Calculated properties

- Mg3UN4 (space group I4/mmm): DFT-PBE volume 11.6 A^3/atom
- monoclinic RbBiSi2O6 (space group C2): DFT-r2SCAN volume 17.1 A^3/atom